First-principles data

According to MACE-MPA-0 (machine-learned potential), CsRbK₂MgAs₂ (R3m, no. 160) has a shear modulus (Hill average) of 5.25 GPa, a Young's modulus (Hill average) of 13.81 GPa, an elastic constant C11 of 20.34 GPa, an elastic constant C12 of 8.24 GPa, an elastic constant C13 of 9.11 GPa and an elastic constant C33 of 19.37 GPa.
According to PET-MAD-S 1.6 (machine-learned potential), BeZn3SeTe3 (Amm2) has a shear modulus (Hill average) of 27.98 GPa, a Young's modulus (Hill average) of 71.26 GPa, a Poisson's ratio (Hill average) of 0.273, a longitudinal speed of sound in a polycrystal of 4.068 km/s, a transverse speed of sound in a polycrystal of 2.272 km/s and an elastic Debye temperature of 255.7 K.